DFT results

crystal, symmetry, case, method, remark, result
cubic ordered W0.75Mo0.25, "Fm-3m, No. 225", -, "the bands' velocities (r2SCAN, with PBEsol's spin-orbit correction)", -, r2SCAN plasma energy including any spin-orbit correction 6.55 eV
monoclinic SrLaCuGaO5, "Cc, No. 9", "gap: G0W0, wavelength: 248, period: 100, width: 30, height: 150", "Meep, on r2SCAN with the gap of VASP's G0W0@r2SCAN", -, extinction ratio of the wire grid at 248 nm 3.8 dB; transmittance of the wire-grid polariser at a wavelength of 248 nm 84 %
Gd3GaS6, Cmc21, -, "r2SCAN, with HSE06's ε∞", -, "largest squared coupling factor of the longitudinal thickness mode 0.1 %; g33,max 12.1 mV m/N; highest thin-film figure of merit for energy harvesting (e31,f²/ε) 0.4 GPa; k²_max (thickness-shear mode) 0.3 %"
CaCu2SiTeSe3, Cm, (001) surface, DFT (r2SCAN), may be polar, surface energy 0.73 J/m^2